DFT results

Within r2SCAN+rVV10, CuAlSn2P4 [I-4] is found to have a shear modulus of 45 GPa and an E of 115 GPa.

Within DFT (r2SCAN), rhombohedral AuTaTiN [R$\bar{3}$m, no. 166] is found to have a shear modulus of 73 GPa and an E of 197 GPa.

Li2CuAl [F-43m] was studied in DFT (r2SCAN), where its shear modulus equals 37 GPa and its E equals 91 GPa.

Within DFT (r2SCAN), orthorhombic CoFe$_{2}$Si$_{3}$ [Cmmm, no. 65] is found to have a shear modulus of 99 GPa and an E of 262 GPa.

trigonal NiCu$_{2}$Si [P$\bar{3}$m1, no. 164] was studied in DFT (r2SCAN), where its shear modulus equals 55 GPa and its E equals 147 GPa.

Within r2SCAN+rVV10, monoclinic Bi$_{3}$SbS$_{6}$ [P2$_{1}$/m, no. 11] is found to have a shear modulus of 15.5 GPa and an E of 41.2 GPa.

Within DFT (r2SCAN), tetragonal VNa$_{2}$RbO$_{4}$ [I$\bar{4}$2m, no. 121] is found to have a shear modulus of 21.8 GPa and an E of 56.7 GPa.

rhombohedral Ga$_{4}$Zr$_{10}$Sc$_{2}$C$_{7}$Br [R$\bar{3}$m, no. 166] was studied in DFT (r2SCAN), where its shear modulus equals 95 GPa and its E equals 232 GPa.

hexagonal PbZr$_{4}$O$_{2}$ [P6$_{3}$/mmc, no. 194] was studied in DFT (r2SCAN), where its shear modulus equals 74 GPa and its E equals 189 GPa.

tetragonal Ba$_{22}$Rb$_{2}$Si$_{8}$O$_{39}$ [P4/m, no. 83] was studied in DFT (r2SCAN), where its shear modulus equals 36 GPa and its E equals 94 GPa.

Within r2SCAN+rVV10, tetragonal Sn$_{8}$AlIn$_{14}$Zn$_{8}$GdSb$_{32}$ [P$\bar{4}$, no. 81] is found to have a shear modulus of 22 GPa and an E of 57 GPa.

Within r2SCAN+rVV10, monoclinic W$_{3}$SbSe$_{5}$ [Cm, no. 8] is found to have a shear modulus of 33 GPa and an E of 80 GPa.

monoclinic In$_{3}$Bi$_{2}$O$_{4}$F$_{7}$ [P2/c, no. 13] was studied in r2SCAN+rVV10, where its shear modulus equals 37 GPa and its E equals 99 GPa.

CuGeO3 [P21/m] was studied in r2SCAN+U+rVV10, where its shear modulus equals 40 GPa and its E equals 104 GPa.

orthorhombic W$_{2}$Mg$_{3}$O$_{10}$ [Pbcn, no. 60] was studied in DFT (r2SCAN), where its shear modulus equals 56 GPa and its E equals 148 GPa.

Within DFT (r2SCAN), monoclinic SnCrIn$_{34}$Mg$_{4}$N$_{40}$ [Pm, no. 6] is found to have a shear modulus of 54 GPa and an E of 144 GPa.

orthorhombic Sc$_{2}$Y$_{5}$S$_{8}$ [Immm, no. 71] was studied in DFT (r2SCAN), where its shear modulus equals 55 GPa and its E equals 136 GPa.

Within DFT (r2SCAN), rocksaline WMgN$_{2}$ is found to have a shear modulus of 214 GPa and an E of 512 GPa.

orthorhombic Cd$_{2}$MgO$_{3}$ [Immm, no. 71] was studied in DFT (r2SCAN), where its shear modulus equals 66 GPa and its E equals 174 GPa.

tetragonal CdMgTe$_{2}$ [P$\bar{4}$m2, no. 115] was studied in r2SCAN+rVV10, where its shear modulus equals 12 GPa and its E equals 30 GPa.

Within r2SCAN+U, 2H-copper(I) chromite is found to have a shear modulus of 57.4 GPa and an E of 155 GPa.

Within r2SCAN+rVV10, tetragonal Bi$_{17}$RhMg$_{18}$CaNa$_{17}$ [P4mm, no. 99] is found to have a shear modulus of 16 GPa and an E of 40 GPa.

rhombohedral BiY$_{3}$O$_{6}$ [R$\bar{3}$, no. 148] was studied in DFT (r2SCAN), where its shear modulus equals 55 GPa and its E equals 141 GPa.

KSrCaNF2 [R3m] was studied in DFT (r2SCAN), where its shear modulus equals 21 GPa and its E equals 56 GPa.